DFT results

At the HSE06 level, W3Pt [Pm-3n] (on the lattice of V3Pt) shows a polycrystalline shear modulus in the Voigt-Reuss-Hill approximation of 169.4 GPa, a Hill Young's modulus EH of 462.9 GPa, a C11 of 1051 GPa, a C12 of 341.8 GPa, a C44 of 98.07 GPa and a Poisson's ratio (Hill) of 0.367.
At the PET-MAD-S 1.6 (machine-learned potential) level, Cd3AlGa2Bi3Te3 [No. 9] shows a polycrystalline shear modulus in the Voigt-Reuss-Hill approximation of 18.93 GPa, a Hill Young's modulus EH of 48.97 GPa, a highest phonon frequency at q = 0 for the cell used in the calculation of 288.4 cm-1, an energy measured from that of the Cm ordering with an unlike-pair fraction of 67% of -0.349 meV/atom, a Poisson's ratio (Hill) of 0.294 and an aggregate compressional wave velocity VP of 3.229 km s⁻¹.
According to MACE-MPA-0 (machine-learned potential), Cu10Au2In3Bi [No. 47] has a polycrystalline shear modulus in the Voigt-Reuss-Hill approximation of 27.37 GPa, a Hill Young's modulus EH of 75.11 GPa, a Poisson's ratio (Hill) of 0.372, an aggregate compressional wave velocity VP of 3.584 km s⁻¹, a S-wave velocity of the polycrystalline material of 1.616 km s⁻¹ and a Debye temperature from elastic constants of 216.8 K.
According to PET-OMat-S (machine-learned potential), TaCo2Ga [No. 123] has a polycrystalline shear modulus in the Voigt-Reuss-Hill approximation of 63.97 GPa, a Hill Young's modulus EH of 171.6 GPa, a C11 of 258.0 GPa, a C12 of 127.0 GPa, a C13 of 156.2 GPa and a C33 of 231.0 GPa.
At the PET-MAD-S 1.6 (machine-learned potential) level, Y5ScZn6 [No. 71] shows a polycrystalline shear modulus in the Voigt-Reuss-Hill approximation of 34.12 GPa, a Hill Young's modulus EH of 86.90 GPa, a Poisson's ratio (Hill) of 0.274, an aggregate compressional wave velocity VP of 4.444 km s⁻¹, a S-wave velocity of the polycrystalline material of 2.481 km s⁻¹ and a Debye temperature from elastic constants of 293.4 K.
According to PBEsol, BAl4As4Sb [No. 119] has a polycrystalline shear modulus in the Voigt-Reuss-Hill approximation of 40.23 GPa, a Hill Young's modulus EH of 102.2 GPa, a C11 of 132.5 GPa, a C12 of 30.43 GPa and a C13 of 54.71 GPa.
At the MACE-MPA-0 (machine-learned potential) level, Mg2ZnCdO4 [No. 12] shows a polycrystalline shear modulus in the Voigt-Reuss-Hill approximation of 65.90 GPa, a Hill Young's modulus EH of 171.2 GPa, a Poisson's ratio (Hill) of 0.299, an aggregate compressional wave velocity VP of 6.405 km s⁻¹, a S-wave velocity of the polycrystalline material of 3.431 km s⁻¹ and a Debye temperature from elastic constants of 516.6 K.
At the PET-OMat-S (machine-learned potential) level, Mn4Fe2InGa [No. 47] shows a polycrystalline shear modulus in the Voigt-Reuss-Hill approximation of 57.31 GPa, a Hill Young's modulus EH of 127.3 GPa, a Poisson's ratio (Hill) of 0.111, an aggregate compressional wave velocity VP of 4.005 km s⁻¹, a S-wave velocity of the polycrystalline material of 2.649 km s⁻¹ and a Debye temperature from elastic constants of 366.0 K.